DFT (r2SCAN) predicts that V₃CN₂ [Ima2, no. 46] (with the lattice vectors of Ta₃CN₂) has an avg. NN distance rNN of 2.017 Å and a mean first-shell distance at the V site of 2.159 Å.
DFT (r2SCAN) predicts that Na₂CuPS₄ [I-4, no. 82] has an electron effective mass of 1.72 m₀.
BLYP predicts that Ti4S3O3 [C2] has a magnetic moment of 0.07 Bohr magnetons per atom.
DFT (r2SCAN) gives Ba₂Mg₂P₂O [P6₃/mmc, no. 194] (remark: without LO-TO splitting) a highest optical phonon frequency at Γ of 554 cm-1.